Calculated properties

| Formula | Space group | Theory | Result |
|---|---|---|---|
| CoNi5 | P4/mmm | r2SCAN | Co 3d partial density of states at the Fermi level per eV per Co atom 0.90; Ni 3d partial density of states at the Fermi level per eV per Ni atom 0.97 |
| AgLaBaS₃ | Pnma | r2SCAN+rVV10 | energy above the convex hull 13 meV atom⁻¹; E_coh per atom 5.08 eV atom⁻¹; D_calc 5.33 g/cc |
| Ba₆SbP₃ | P2₁/m | r2SCAN+rVV10 | P 3p orbital occupancy per atom 5.0; barycentre of the filled part of the P 3p band referenced to the valence band edge E_v -1.16 eV |
| Mg₈LaCa₃ | R3m | r2SCAN | average atomic basin volume of calcium from Bader analysis 18.1 Å^3; average atomic basin volume of lanthanum from Bader analysis 33.4 Å^3; average atomic basin volume of magnesium from Bader analysis 31.5 Å^3 |